- gaseous BH2(NH2), name: aminoborane: binary-encounter-Bethe (BEB) theory on G0W0 levels//ωB97X-D3(BJ) (remark: this method missed its lab check) maximum total electron ionization cross section σ_max 5.37 Å²